First-principles data

- CaN₆ (Fddd): evGW0@r2SCAN calculated largest energy gap near the Fermi level 6.902 eV, calculated gap between the highest occupied and lowest unoccupied levels 6.902 eV